First-principles data

* amorphous Al46Hf32Mg22 oxide: DFT (r2SCAN) (remark: a learned potential made the glass) static dielectric constant 11.602
* non-crystalline SnO2-SiO2-In2O3 (molar ratio 60.2:32.3:7.5): r2SCAN+rVV10 (remark: a learned potential made the glass) harmonic heat capacity (500 K) 0.516 J/(g K), harmonic heat capacity (600 K) 0.538 J/(g K)
* non-crystalline Se73Sb27: r2SCAN+rVV10 (remark: a learned potential made the glass) harmonic heat capacity (500 K) 0.272 J/(g K), harmonic heat capacity (600 K) 0.273 J/(g K)
* non-crystalline HfO2-SiO2 (27 mol% SiO2, balance HfO2): r2SCAN+rVV10 (remark: a learned potential made the glass) mean Born charge (Hf) 4.82 e, mean Born charge (O) -2.23 e, mean Born charge (Si) 3.53 e
* non-crystalline Si0.44Al0.3Y0.26O1.19N0.35: DFT (r2SCAN) (remark: a learned potential made the glass) formation energy -2.747 eV/atom
* amorphous Ga19Te81: r2SCAN+rVV10 (remark: a learned potential made the glass) density 5.483 g/cm³, Young's modulus 20.478 GPa, mean coordination 2.702, mean bond length 2.730 Å, formation energy -0.078 eV/atom
* amorphous Nb55Ga45 oxide: r2SCAN+rVV10 (remark: a learned potential made the glass) Cahill-Pohl minimum thermal conductivity at 300 K 0.81 W/(m K), Cahill-Pohl minimum thermal conductivity at high temperature 0.88 W/(m K), longitudinal speed of sound 4.51 km/s, transverse speed of sound 2.47 km/s
* non-crystalline SiO2-MgO-Al2O3 (molar ratio 55:39.2:5.8): r2SCAN+rVV10 (remark: a learned potential made the glass) harmonic heat capacity (100 K) 0.270 J/(g K), harmonic heat capacity (150 K) 0.441 J/(g K), harmonic heat capacity (200 K) 0.583 J/(g K), harmonic heat capacity (250 K) 0.699 J/(g K), harmonic heat capacity (300 K) 0.792 J/(g K), harmonic heat capacity (400 K) 0.926 J/(g K)